MACE-MPA-0 (machine-learned potential) predicts that Mg2Sn4Te2SSe3 in Cm, No. 8 (remark: without LO-TO splitting) has a highest phonon wavenumber at q = 0 (without LO–TO splitting) of 240 cm-1.